1. YScAlIn3Te6 [C2], C2 order with 47% unlike pairs: PET-OMat-S (machine-learned potential) E_rel (reference: C2 ordering, 40% unlike pairs) 19.21 meV/atom